| compound | symmetry | experiment | method | result |
|---|---|---|---|---|
| Ba₂Sm₂Fe₄O₁₁ | Cmmm | - | r2SCAN+U shifted to the HSE06 gap | long-wavelength refractive index 2.20; optical dielectric constant 4.83; 589 nm refractive index 2.28; Δn (long-wavelength limit) 0.026; birefringence at 589 nm 0.029; V_d 18 |
| Zr3Br2Cl4 | P3m1 | - | r2SCAN+rVV10 shifted to the HSE06 gap | long-wavelength refractive index 2.88; optical dielectric constant 8.32; 589 nm refractive index 4.39; Δn (long-wavelength limit) 0.984; birefringence at 589 nm 2.686; photon energy at which the direct absorption coefficient reaches 1 μm⁻¹ 1.91 eV |
| Cs₂US₄ | I4/mmm | - | r2SCAN shifted to the HSE06 gap + spin-orbit coupling | long-wavelength refractive index 2.62; optical dielectric constant 6.85; 589 nm refractive index 2.63; Δn (long-wavelength limit) 0.329; birefringence at 589 nm 0.278; photon energy at which the direct absorption coefficient reaches 1 μm⁻¹ 1.07 eV |
| CsAsF4 | P21 | - | r2SCAN shifted to the HSE06 gap | long-wavelength refractive index 1.51; optical dielectric constant 2.27; 589 nm refractive index 1.52; Δn (long-wavelength limit) 0.061; birefringence at 589 nm 0.064; V_d 53 |
| KPbAsCl₆ | P312 | - | r2SCAN+rVV10 shifted to the HSE06 gap | long-wavelength refractive index 1.97; optical dielectric constant 3.87; 589 nm refractive index 2.04; Δn (long-wavelength limit) 0.045; birefringence at 589 nm 0.052; V_d 17 |
| C₁₀H₁₄N₂O₂S | P-1 | - | r2SCAN+rVV10 shifted to the HSE06 gap | long-wavelength refractive index 1.69; optical dielectric constant 2.85; 589 nm refractive index 1.72; Δn (long-wavelength limit) 0.129; birefringence at 589 nm 0.146; V_d 29 |
| In(TeO₃)F | P2₁/c | - | r2SCAN+rVV10 shifted to the HSE06 gap | long-wavelength refractive index 1.94; optical dielectric constant 3.74; 589 nm refractive index 1.98; Δn (long-wavelength limit) 0.139; birefringence at 589 nm 0.155; V_d 30 |
| C6H15N3O7 | P21 | - | r2SCAN+rVV10 shifted to the HSE06 gap | long-wavelength refractive index 1.57; optical dielectric constant 2.47; 589 nm refractive index 1.58; Δn (long-wavelength limit) 0.105; birefringence at 589 nm 0.111; V_d 60 |
| In₂GeSe₄ | C2/m | - | r2SCAN+rVV10 shifted to the HSE06 gap | long-wavelength refractive index 3.64; optical dielectric constant 13.3; 589 nm refractive index 3.82; Δn (long-wavelength limit) 0.466; birefringence at 589 nm 0.257; photon energy at which the direct absorption coefficient reaches 1 μm⁻¹ 1.24 eV |
| Ga₂Ge₂O₇ | C2/m | - | r2SCAN shifted to the HSE06 gap | long-wavelength refractive index 1.82; optical dielectric constant 3.30; 589 nm refractive index 1.84; Δn (long-wavelength limit) 0.039; birefringence at 589 nm 0.041; V_d 47 |
| LiVF₄ | P2/c | - | r2SCAN+U shifted to the HSE06 gap | long-wavelength refractive index 1.53; optical dielectric constant 2.34; 589 nm refractive index 1.54; Δn (long-wavelength limit) 0.091; birefringence at 589 nm 0.098; V_d 55 |
| AgNiO(AsO₄) | P-1 | - | r2SCAN+U shifted to the HSE06 gap | long-wavelength refractive index 2.69; optical dielectric constant 7.22; 589 nm refractive index 3.09; Δn (long-wavelength limit) 1.208; birefringence at 589 nm 1.818; photon energy at which the direct absorption coefficient reaches 1 μm⁻¹ 1.94 eV |
| SnGeF6 | Fm-3m | - | r2SCAN shifted to the HSE06 gap | long-wavelength refractive index 1.52; optical dielectric constant 2.32; 589 nm refractive index 1.55; V_d 28; photon energy at which the direct absorption coefficient reaches 1 μm⁻¹ 5.46 eV; calculated excess of the optical onset over the energy gap 0.53 eV |
| SrMg₂Br₆ | P-31m | - | r2SCAN+rVV10 shifted to the HSE06 gap | long-wavelength refractive index 1.80; optical dielectric constant 3.26; 589 nm refractive index 1.84; Δn (long-wavelength limit) 0.007; birefringence at 589 nm 0.008; V_d 36 |
| NaP₅ | Pnma | - | r2SCAN shifted to the HSE06 gap | long-wavelength refractive index 2.93; optical dielectric constant 8.60; 589 nm refractive index 3.37; Δn (long-wavelength limit) 0.236; birefringence at 589 nm 0.320; photon energy at which the direct absorption coefficient reaches 1 μm⁻¹ 2.28 eV |
| NiMn₂O₆ | C2/m | - | r2SCAN+U+rVV10 shifted to the HSE06 gap | long-wavelength refractive index 2.64; optical dielectric constant 6.94; 589 nm refractive index 2.86; Δn (long-wavelength limit) 0.576; birefringence at 589 nm 0.689; V_d 8.2 |
| diaspore (aluminum oxyhydroxide) | - | refractive index 1.75 (diaspore, at 589 nm), size of the birefringence 0.048 (diaspore, single crystal, at 589 nm) | r2SCAN shifted to the HSE06 gap | long-wavelength refractive index 1.67; optical dielectric constant 2.78; 589 nm refractive index 1.68; Δn (long-wavelength limit) 0.045; birefringence at 589 nm 0.046; V_d 94 |
| C14H21NO3 | P21 | - | r2SCAN+rVV10 shifted to the HSE06 gap | long-wavelength refractive index 1.70; optical dielectric constant 2.88; 589 nm refractive index 1.73; Δn (long-wavelength limit) 0.232; birefringence at 589 nm 0.265; V_d 28 |
| ordered inverse spinel magnesium orthostannate | P4₁22 | - | r2SCAN shifted to the HSE06 gap | long-wavelength refractive index 1.77; optical dielectric constant 3.13; 589 nm refractive index 1.79; Δn (long-wavelength limit) 0.004; birefringence at 589 nm 0.005; V_d 44 |
| MgTi2O4 | P1 | - | r2SCAN+U shifted to the HSE06 gap | long-wavelength refractive index 2.15; optical dielectric constant 4.64; 589 nm refractive index 2.44; Δn (long-wavelength limit) 0.158; birefringence at 589 nm 0.344; photon energy at which the direct absorption coefficient reaches 1 μm⁻¹ 2.29 eV |
| Zn2(O2)(SeO4)2 | P21/c | - | r2SCAN shifted to the HSE06 gap | long-wavelength refractive index 1.66; optical dielectric constant 2.74; 589 nm refractive index 1.68; Δn (long-wavelength limit) 0.061; birefringence at 589 nm 0.064; V_d 46 |
| Sr₃Ga₈Ti₃O₂₀ | P-1 | - | r2SCAN+U shifted to the HSE06 gap | long-wavelength refractive index 1.89; optical dielectric constant 3.58; 589 nm refractive index 1.68; Δn (long-wavelength limit) 0.133; birefringence at 589 nm 0.916; photon energy at which the direct absorption coefficient reaches 1 μm⁻¹ 1.83 eV |
| Na₂PbTcCl₈ | P2/m | - | r2SCAN+rVV10 shifted to the HSE06 gap | long-wavelength refractive index 2.00; optical dielectric constant 4.01; 589 nm refractive index 2.07; Δn (long-wavelength limit) 0.207; birefringence at 589 nm 0.139; photon energy at which the direct absorption coefficient reaches 1 μm⁻¹ 1.89 eV |
| cesium ozonide | P2₁/c | - | r2SCAN shifted to the HSE06 gap | long-wavelength refractive index 1.61; optical dielectric constant 2.59; 589 nm refractive index 1.64; Δn (long-wavelength limit) 0.255; birefringence at 589 nm 0.303; V_d 21 |